## a parallel bilayer of CdI2-type PbBr2 in AbC AbC stacking, sites lettered from the bottom, anions in capitals
rev-vdW-DF2 results
remark: not checked against measurements
valence band edge E_v relative to the vacuum above the top surface: -7.058 eV
conduction band minimum relative to the top vacuum level: -4.468 eV

## T-phase (P42/nmc) ZrO₂ (101) film with 6 layers of metal ions and vacuum on both sides, bare, 1 Al_Zr + 1 F_O per 45 Å² cell in the top cation layer, hkl on a = 3.6, b = 3.6, c = 5.2 Å
one-shot HSE06 on r²SCAN+rVV10 orbitals and geometries results
remark: not checked against measurements
solution energy per Al, taking up corundum and HF and giving off monoclinic ZrO₂ and H₂O: -0.840 eV per Al

## HfZrO4 (Pc), Sr on Hf's site next to Ta on Hf's site, polar orthorhombic phase, Hf and Zr in alternate (001) planes, charge -2, spin 1/2, about C1 symmetry, nucleus: Zr with 7 O at 2.07 to 2.23 Å, 3.44 Å from the atom with the most spin
PBEsol on HSE06 geometries results
remark: hardly checked against measurements for such a metal; the isotropic part lacks core polarization
b(⁹¹Zr) (axial hf coupling, A∥ = a + 2b): -1.17 MHz

## alpha-quartz SiO2 (P3221), C on Si's site next to S on O's site, charge -1, spin 1/2, about C1 symmetry, nucleus: O with 1 C at 1.33 Å and 1 Si at 1.60 Å, 1.33 Å from the atom with the most spin
HSE06 results
remark: a lower, rearranged state exists
principal component of A(¹⁷O) with the smallest absolute value: -56.2 MHz
intermediate-magnitude principal value of the ¹⁷O hyperfine tensor: -57.0 MHz
principal component of A(¹⁷O) with the largest absolute value: -98.8 MHz
core spin-polarisation contribution to A_iso(¹⁷O): 8.92 MHz

## amorphous oxide with a metal composition of In:Ga:Zn = 3:1:1, H on metal at an O vacancy holding one H (charge -1; with two electrons trapped on metals)
HSE06 on r²SCAN geometries results
remark: such values missed their lab check, which had only other elements; a learned potential made the glass; most sites may ionize in a larger cell; some sites aren't minima in HSE06; some sites include a lasting rearrangement of the glass; most sites are probably less stable than at charge +1
arithmetic mean of the ²H C_Q magnitudes at 30 sites: 0.061 MHz
minimum magnitude of the ²H quadrupolar coupling constant C_Q over 30 sites: 0.022 MHz
upper end of the range of ²H C_Q magnitudes at 30 sites: 0.104 MHz
²H NQCC (C_Q) magnitude scatter (1σ, N = 30 sites): 0.019 MHz
average of abs(C_Q) for hydrogen-2 over the 5 sites where it is bound to 2 In: 0.047 MHz
site-averaged ²H quadrupolar coupling magnitude abs(C_Q) over 3 sites bonded to 1 In and 1 Ga: 0.072 MHz

## interstitial H in amorphous In2O3 (in cells of 150 atoms), charge: -1, H–In bonds: 1.73 Å and 2.02 Å, nearest O to H: 2.51 Å
r2SCAN results
remark: a learned potential made the glass; this method's wavenumbers just missed their lab check
top harmonic frequency among the H vibrations: 1858 cm⁻¹
Bader charge of the hydrogen atom: -0.42 e

## NH₂NH/Ru(0001) precovered with cod at a density of 1.3 nm⁻², 1.59 nm² cell, cod: 1,5-cyclooctadiene
rev-vdW-DF2 results
q_Bader(ads): -0.32 e
Δφ on adsorption: -0.37 eV
upper end of the adsorbate's harmonic vibrational spectrum: 3345 cm⁻¹

## initially unpassivated 4H-SiC(11-20) with 18.6 nm⁻² adsorbed F, surface area of 1.07 nm² per cell
r²SCAN+rVV10 results
remark: a rebuilt layer, which a real surface needn't reach; this method missed its lab check on level shifts
HOMO level of the slab's upper half relative to vacuum: -7.06 eV
CBM of the slab's upper half vs. vacuum: -5.30 eV

## amorphous HfO2 on amorphous InGaZn4O7, Hf atom (bonded to 7 O at 2.00 to 2.31 Å; 2.4 Å from the defect's centre; 1.4 Å into the amorphous HfO2 from the interface) at an O vacancy with added 2 H (charge +4; 0.5 Å into the amorphous InGaZn4O7 from the interface) in a stack
HSE06 ΔSCF results
remark: atoms' shifts narrowly missed their lab check; one small model of the interface; includes a wider rearrangement of the stack; an unsure alignment; atoms move off their sites; the passivant doesn't stay bonded at the defect; the defect has rebonded away from its first site; the frozen core made Hf's shifts 21% too large in test molecules
ΔE_B(Hf 4f) referenced to the average line position inside the a-HfO₂ layer without the defect: 0.70 eV

## self-trapped holes (a peroxide at charge +2) in amorphous Ga-Zn oxide (Ga:Zn = 1:2), on atoms within a few Å of an O site at E_V, originally with Zn neighbours at 1.94, 1.95, 1.99 and 2.04 Å, E_F at E_C, relative to the ideal film
r2SCAN results
remark: a learned potential made the glass; not checked against measurements, and a related check on crystals missed; a single hole may be bound too weakly; one site in one model; the holes would rather be in the valence band
energy required to form the defect in charge state +1: 1.76 eV

## a Si vacancy near the interface of SiO2 on Si(111), 0.7 Å into the Si from interface 2, at a site bonded to 1 O + 3 Si
HISS results
remark: one site in one model; a nearby site is lower; a lower state of another sort isn't counted; the defect moves or rebonds away from this site; not converged with the cell's size; the same calculation in HSE06 missed its lab check
disproportionation energy U_eff for 2 D^q → D^(q+1) + D^(q−1), q = +1: 0.74 eV

## a C dangling bond (backed by three Si) with added H near the interface of Al2O3 on 4H-SiC(0001), 1.0 Å into the 4H-SiC from interface 2, the C face, (000-1), of 4H-SiC against Al2O3
HISS results
remark: one site in one model; a lower structure may be missing; a lower state of another sort isn't counted; the same calculation in HSE06 missed its lab check
E_b(H) at constant q = 0 (vs. free H atom, E_b > 0 means bound): 4.30 eV
binding energy of H relative to the gas-phase atom (Fermi energy at the valence-band maximum of 4H-SiC, positive if favourable): 4.30 eV
energy gain on capture of a neutral H atom from vacuum (Fermi level at the centre of the 4H-SiC gap, positive if exothermic): 4.28 eV
binding energy with respect to free atomic hydrogen for a Fermi level at the 4H-SiC conduction-band edge (positive means favourable): 2.45 eV

## bcc Fe, substitutional Pt atom
RPBE results
remark: this method missed its lab check
triply degenerate eigenvalue of the elastic dipole tensor (> 0 for dilatation of the crystal): 10.3 eV

## gas-phase oxidative addition of HI to RuCl₄ to form RuHCl₄I
r²SCAN-D4//ωB97X-D3(BJ) (ωB97X-V for some structures) results
remark: the same calculation in ωB97M-V missed its lab check on transition metals' reaction enthalpies; a ground state's spin is unsure; spin-contaminated; a species has a lower, rearranged form
ΔH_r(T = 298 K): 43.5 kJ/mol

## diamond cubic Si (Fd-3m, cubic), Bi–vacancy pair (E center), charge 0, spin 1/2, about Cs symmetry, nucleus: Si with 4 Si at 2.36 Å, 3.83 Å from the atom with the most spin, mean of 2 alike
HSE06 results
remark: the ground state is unsure; may be spin-contaminated; the isotropic part lacks core polarization
weakest principal silicon-29 hyperfine coupling: -19.3 MHz
median-magnitude eigenvalue of A(²⁹Si): -19.8 MHz
²⁹Si principal hyperfine coupling constant of largest magnitude: -32.8 MHz

## an O vacancy with added H near the interface of amorphous Hf0.5Zr0.5O2 on amorphous SiO2, 1.2 Å into the amorphous Hf0.5Zr0.5O2 from interface 1
HSE06 results
remark: one site in one model; a nearby site is lower; a lower state of another sort isn't counted; a lower structure may be missing; the passivant doesn't stay bonded at the defect; includes a wider rearrangement of the stack; not checked against measurements
E_b (positive if bound) vs. interstitial H 4.5 Å into amorphous Hf₀.₅Zr₀.₅O₂, E_F at the valence band maximum of amorphous Hf₀.₅Zr₀.₅O₂: -0.29 eV
binding energy (positive if bound) relative to interstitial H 4.5 Å into the amorphous Hf₀.₅Zr₀.₅O₂, Fermi level at mid-gap of amorphous Hf₀.₅Zr₀.₅O₂: -0.04 eV